## Sr$_{3}$P$_{2}$O$_{2}$S$_{6}$ in P-3m1
r2SCAN meta-GGA results
m$_{e}$* (∥ ab): 0.42 m0
electron mass parallel to the c-axis: 1.2 m0

## NiVB$_{2}$ in Pnma
r2SCAN meta-GGA results
shortest B–B distance: 1.75 Å
Ni–B nearest-neighbor distance: 1.95 Å
V–B nearest-neighbor distance: 2.25 Å

## SnCuLaTeSe$_{2}$ in Cmcm
r2SCAN+rVV10 results
Se 4p electron count per atom (filled states): 4.6
centre of gravity of the occupied Se 4p states with respect to the top of the valence band: -2.69 eV

## Bi$_{3}$Pd$_{4}$Sr$_{2}$ in Cmce
r2SCAN meta-GGA results
imaginary part of the interband dielectric function at 0.5 eV: 76
imaginary part of the interband dielectric function at 0.75 eV: 42
imaginary part of the interband dielectric function at 1 eV: 30
imaginary part of the interband dielectric function at 1.25 eV: 20
imaginary part of the interband dielectric function at 1.5 eV: 19
imaginary part of the interband dielectric function at 2 eV: 12

## MnVTi in Imma
r2SCAN meta-GGA results
imaginary part of the interband dielectric function at 3 eV: 20
imaginary part of the interband dielectric function at 5 eV: 9.2

## Y$_{11}$Lu$_{5}$O$_{24}$ in P1
r2SCAN meta-GGA results
bulk modulus B: 154 GPa

## LaSr$_{7}$ in Fm-3m
r2SCAN meta-GGA results
V$_{zz}$ at the La nucleus: 0.00 ×10²¹ V/m²

## PuCs$_{2}$O$_{4}$ in I4/mmm
HSE06 hybrid DFT results
calculated energy gap: 2.5 eV

## Pb$_{3}$LiNa$_{3}$O$_{8}$ in R-3m
r2SCAN meta-GGA results
ab-plane hole mass: 10 m0
hole effective mass along the c axis: 6.9 m0

## Ag$_{3}$LaSe$_{3}$ in R-3
r2SCAN+rVV10 results
V$_{zz}$ at the Ag nucleus: -2.51 ×10²¹ V/m²
electric field gradient asymmetry η at the silver nucleus: 0.76
V$_{zz}$ at the La nucleus: 3.19 ×10²¹ V/m²
electric field gradient asymmetry η at the lanthanum nucleus: 0.00
modulus of the lanthanum nuclear quadrupole coupling e²Qq/h: 15.9 MHz
max. NQR freq. (La): 3.40 MHz

## VFe2Zn in P4/mmm
r2SCAN+SOC results
magnetic anisotropy energy density: -1.12 MJ/m³
magnetocrystalline anisotropy energy: -0.12 meV per magnetic atom

## GaIrTa in P-6m2
r2SCAN meta-GGA results
average atomic basin volume of tantalum from Bader analysis: 13.5 Å³
average atomic basin volume of iridium from Bader analysis: 19.6 Å³
average atomic basin volume of gallium from Bader analysis: 12.9 Å³

## Pd$_{2}$Rb$_{3}$Br$_{7}$ in I4/mmm
r2SCAN+rVV10 results
total magnetic moment per atom: 0.0 Bohr magnetons per atom

## RbNaMo3O10 in Pnma
r2SCAN meta-GGA results
average Rb Bader charge: 0.92 e
average Na Bader charge: 0.90 e
average Mo Bader charge: 2.79 e
average O Bader charge: -1.02 e

## Al$_{2}$ZnAu$_{5}$ in C2/c
r2SCAN meta-GGA results
resistivity–mean free path product along the worst axis: 17.3 ×10⁻¹⁶ Ω m²

## Ga$_{8}$Cu$_{4}$Ca in I4/mmm
r2SCAN meta-GGA results
Cu–Ga nearest-neighbor distance: 2.56 Å
Ca–Ga nearest-neighbor distance: 3.04 Å

## Zn$_{8}$Fe in I4/mmm
r2SCAN meta-GGA results
atomic volume: 14 Å³ per atom

## AgVSb in P4/nmm
r2SCAN meta-GGA results
average interband contribution to Im(ε) in the 800–2500 nm range: 27

## IrRhBaO$_{6}$ in P312
r2SCAN meta-GGA results
K/μ: 2.80
v$_{l}$: 4.63 km s⁻¹
transverse speed of sound: 2.28 km s⁻¹
mean sound velocity v$_{m}$: 2.56 km s⁻¹
Debye temperature θ$_{D}$: 309 K
theoretical minimum κ$_{L}$: 0.84 W/m-K

## Ru$_{2}$MgNa$_{3}$O$_{6}$ in P-1
r2SCAN shifted to the HSE06 gap results
calculated absorption edge offset above E$_{g}$: 0.04 eV
photon energy hν at the 10 per micron onset of direct absorption: 1.60 eV
α at 589 nm (direct transitions only): 24 per μm
theoretical maximum power conversion efficiency of a 0.5 μm thick solar cell from direct absorption: 31.7 %

## PtCs$_{4}$P$_{2}$ in R-3m
r2SCAN+rVV10 results
conduction-band effective mass: 1.60 m0

## Zr2ON2 in I4/mmm
r2SCAN meta-GGA results
modulus of the oxygen nuclear quadrupole coupling e²Qq/h: 0.078 MHz
max. NQR freq. (O): 0.023 MHz
V$_{zz}$ at the N nucleus: -0.008 ×10²¹ V/m²
electric field gradient asymmetry η at the nitrogen nucleus: 0.00
modulus of the nitrogen nuclear quadrupole coupling e²Qq/h: 0.0042 MHz
max. NQR freq. (N): 0.0031 MHz

## Ga$_{2}$La$_{6}$Ge in Immm
r2SCAN meta-GGA results
resistivity–mean free path product along the worst axis: 46.0 ×10⁻¹⁶ Ω m²
spin polarization of the current: 10 %

## AuPaP$_{2}$O$_{8}$ in C2/m
r2SCAN meta-GGA results
average Au Bader charge: 0.54 e
average Pa Bader charge: 3.18 e
average P Bader charge: 3.89 e
average O Bader charge: -1.44 e